Computed values

formula	space group	method	bulk modulus [GPa]
Ta6Ir5Ru3Al2	I4mm	PET-OMat-S (machine-learned potential)	244